Computed values

bare Pd(111), surface Pd atom (bonded to 9 Pd, and to O of the adsorbate; level with the adsorbate-free surface's top heavy atom; one of 3 alike) beside reacted H2O2 (split into 2 × OH (on Pd)), coverage 0.95 per nm²; r2SCAN ΔSCF on r2SCAN+rVV10 geometries (remark: other products may be lower); Pd 3d5/2 core-level binding energy (CLBE, Fermi-level reference, aligned to one measured peak) 335.31 eV; Pd 3d5/2 BE shift from the substrate signal 0.22 eV; initial-state part of BE(Pd 3d5/2) − BE(substrate Pd 3d5/2) 0.21 eV; Pd 3d5/2 core-level shift from the substrate line (final-state part only) 0.01 eV
unfunctionalized AlN(10-10), ordered monolayer of the carboxylic acid C13H23F3O2 (R-COOH → RCOO* + H*, R = 12,12,12-trifluorododecyl, H* on a surface anion), coverage 4.32 molecules nm⁻², 2 per surface cell; rev-vdW-DF2 (remark: this kind of calculation missed its lab check; such changes were mostly too negative); coating-induced work function change Δφ from the vacuum level shift under flat-band conditions 0.35 eV